DFT results

r2SCAN predicts that SrCa2Cu2 in P4/mbm has a nearest neighbours (Cu–Cu) of 2.42 Å, a nearest neighbours (Ca–Cu) of 3.12 Å and a nearest neighbours (Sr–Cu) of 3.21 Å. r2SCAN+rVV10 shifted to the HSE06 gap gives RaIn2Te4 in No. 97 a calculated onset above band gap of 0.87 eV, an onset of direct absorption at 10 per μm of 2.67 eV, a direct absorption at 589 nm of 0.050 per μm and an efficiency of an ideal solar cell 0.5 μm thick by direct absorption of 8.7 %. r2SCAN gives ordered Zr0.5Ti0.5Rh3 in No. 194 a mean interband ε2 from 800 to 2500 nm of 58. r2SCAN+rVV10 predicts that the 189Os Mössbauer spectrum of Cs2OsO2Cl4 in I4/mmm has an isomer shift against a source of ¹⁸⁹Ir (Os) of -0.51 mm/s. HSE06 predicts that La3FeInS7 in No. 173 has a calculated least direct gap of 2.93 eV. r2SCAN gives PbAl2Si2O8 feldspar a distance to the next valence band of 0.00 eV. r2SCAN predicts that Ba3CuAu2 in Pnma has a resistivity times mean free path along worst axis of 54.5 ×10⁻¹⁶ Ω m². r2SCAN gives Ti2MnAu in P4/mmm a mean Bader charge (Ti) of 1.11 e, a mean Bader charge (Mn) of -0.87 e and a mean Bader charge (Au) of -1.36 e. r2SCAN predicts that MoRu2 in P63/mmc has a mean Bader charge (Mo) of 0.68 e and a mean Bader charge (Ru) of -0.34 e. r2SCAN predicts that HoAlGe in Cmcm has a mean interband ε2 from 800 to 2500 nm of 24. r2SCAN + spin-orbit coupling predicts that TiMn2Pt3 in No. 65 has a magnetic anisotropy constant of 6.91 MJ/m³, a magnetic anisotropy energy of 1.9 meV per magnetic atom and a spin magnetisation of 0.17 T. r2SCAN gives BaCuGaF6 in No. 5 an electron density of states mass of 0.66 m_e, an effective density of conduction states at 300 K of 1.4e+19 per cm³, a distance to the next conduction band of 2.53 eV, a hole mass of 16 m_e, a hole density of states mass of 15 m_e and an effective density of valence states at 300 K of 1.5e+21 per cm³.